Simulation summary

TlMnGeCl6 (space group #149) was studied in r2SCAN+U+rVV10, where its V_zz(Ge) equals 0.062 ×10²¹ V/m², its magnitude of the Ge quadrupole coupling constant equals 0.294 MHz and its Ge NQR frequency ν_NQR (highest line) equals 0.049 MHz.

Within r2SCAN, Pt2ZrIn (space group #194) is found to have a V_zz(Pt) of -13.8 ×10²¹ V/m² and an asymmetry parameter η of the Pt EFG tensor of 0.00.

The 193Ir nuclear gamma resonance (NGR) spectrum of Zr2RhIrGe2 (space group #26) was studied in r2SCAN, where its electric quadrupole splitting at the iridium nucleus equals -1.43 mm/s, its V_zz(Ir) equals -8.39 ×10²¹ V/m² and its asymmetry parameter η of the Ir EFG tensor equals 0.81.

Ti2Mn3Fe (space group #194) was studied in r2SCAN, where its formation energy relative to the convex hull equals 59 meV/atom.